GGA-PBEsol gives glaserite-type K1.5Na0.5SeO4 in P-3m1 a minimum optical phonon frequency ω_min at the Γ point (imaginary modes negative) of 19.52 cm⁻¹, an average high-frequency dielectric constant of 2.558, a directionally averaged long-wavelength refractive index of 1.599 and a signed birefringence (n_ε − n_ω) of 0.020.
GGA-PBEsol predicts that MgS in P63mc (-2.25% biaxial strain in the (11-20) plane, other dimensions held) has a minimum optical phonon frequency ω_min at the Γ point (imaginary modes negative) of 54.01 cm⁻¹, an average high-frequency dielectric constant of 4.164 and a directionally averaged long-wavelength refractive index of 2.041. Measurements on unstrained MgS (Fm-3m) find a refractive index of 2.268 (at 589 nm, 298 K). Measurements on unstrained MgS (rock salt, Fm-3m) find an electronic permittivity of 5.1.
PET-OMat-S (machine-learned potential) gives CdCr2S4 thiospinel (+2.25% biaxial strain in the (001) plane) a minimum optical phonon frequency ω_min at the Γ point (imaginary modes negative) of 79.56 cm⁻¹.
DFT-LDA predicts that a two-dimensional structure of ZrSSe (on the lattice of SnSSe) has a minimum optical phonon frequency ω_min at the Γ point (imaginary modes negative) of 118.1 cm⁻¹.
rigid-ion Morse (force field) gives Mg2ZrO4 in Imma a minimum optical phonon frequency ω_min at the Γ point (imaginary modes negative) of 139.1 cm⁻¹.
SevenNet-l3i5 (machine-learned potential) predicts that ordered InP0.25As0.75 in Cmmm has a minimum optical phonon frequency ω_min at the Γ point (imaginary modes negative) of -54.08 cm⁻¹.
PET-OMat-S+D3(BJ) (machine-learned potential) predicts that ordered Ga0.2Al0.8As in R3m has a minimum optical phonon frequency ω_min at the Γ point (imaginary modes negative) of 46.33 cm⁻¹.
PET-OMAD-S+D3(BJ) (machine-learned potential) gives KAuZrS3 in Cmcm a minimum optical phonon frequency ω_min at the Γ point (imaginary modes negative) of -25.03 cm⁻¹.
PET-OMAD-S (machine-learned potential) gives ZrMg in P4/mmm (on the lattice of PdMg) a minimum optical phonon frequency ω_min at the Γ point (imaginary modes negative) of 375.1 cm⁻¹.
GGA-PBE gives TiN (-4.5% biaxial strain in the (001) plane) a minimum optical phonon frequency ω_min at the Γ point (imaginary modes negative) of 432.5 cm⁻¹.
PET-OMat-S (machine-learned potential) predicts that CaY2Ge2 in P4/mbm has a minimum optical phonon frequency ω_min at the Γ point (imaginary modes negative) of 87.85 cm⁻¹.
PET-MAD-S 1.6 (machine-learned potential) gives NbW6 in Fmmm a minimum optical phonon frequency ω_min at the Γ point (imaginary modes negative) of 49.49 cm⁻¹.
PET-MAD-S 1.6 (machine-learned potential) gives SnSi6C7 in R3m a minimum optical phonon frequency ω_min at the Γ point (imaginary modes negative) of 84.23 cm⁻¹.
MACE-MPA-0 (machine-learned potential) gives La3ScO4Cl4 in I4mm a minimum optical phonon frequency ω_min at the Γ point (imaginary modes negative) of -33.09 cm⁻¹.
SevenNet-0 (machine-learned potential) predicts that Zr3VC4 in Pm-3m has a minimum optical phonon frequency ω_min at the Γ point (imaginary modes negative) of 120.7 cm⁻¹.
MACE-MPA-0 (machine-learned potential) gives BaMgBiCl in P4/nmm a minimum optical phonon frequency ω_min at the Γ point (imaginary modes negative) of -25.59 cm⁻¹.
WC predicts that TiIn in P4/mmm has a minimum optical phonon frequency ω_min at the Γ point (imaginary modes negative) of 172.2 cm⁻¹.
r²SCAN predicts that a sheet of GaS (+2.4% biaxial strain in its plane) has a minimum optical phonon frequency ω_min at the Γ point (imaginary modes negative) of 72.55 cm⁻¹.
GGA-PBEsol gives ordered AlSb0.25As0.75 in P3m1 a minimum optical phonon frequency ω_min at the Γ point (imaginary modes negative) of 44.64 cm⁻¹.
PET-OMAD-S (machine-learned potential) gives TaSi5C6 in P3m1 a minimum optical phonon frequency ω_min at the Γ point (imaginary modes negative) of 57.05 cm⁻¹.
SevenNet-0 (machine-learned potential) predicts that rutile-type IrO2 has a minimum optical phonon frequency ω_min at the Γ point (imaginary modes negative) of 125.1 cm⁻¹.
MACE-MPA-0 (machine-learned potential) predicts that CuGaBSe4 in I-4 has a minimum optical phonon frequency ω_min at the Γ point (imaginary modes negative) of 76.28 cm⁻¹.
SevenNet-l3i5 (machine-learned potential) gives ordered Mg1.5Zn1.5WN4 in Pm a minimum optical phonon frequency ω_min at the Γ point (imaginary modes negative) of 95.07 cm⁻¹.
SCAN predicts that BaTiS3 in R3m has a minimum optical phonon frequency ω_min at the Γ point (imaginary modes negative) of 88.58 cm⁻¹.